At the DFT-r2SCAN level, Al6Ir2Pt (Pmmm) (-1% (001) biaxial strain) shows a density of states within about 0.2 eV of the Fermi level of 0.350 states/eV per atom.